Si–N bond cleavage in SiH3-NHSiH3 (a cluster model of H-rich nitride or polysilazane) by OH⁻ in aqueous solution, plus 3 explicit H2O, etchant conc. 1 M, proceeding associatively on a path other than the lowest found
functional: ωB97M-V/C-PCM//B3LYP-D4
remark: this method missed its lab check; the vibrations don't confirm a saddle; ωB97M-V's Si-N barriers are far below those from measured etch rates
Gibbs energy barrier at 25 °C (largest rise from the reactants or any minimum reached first): 49.6 kJ/mol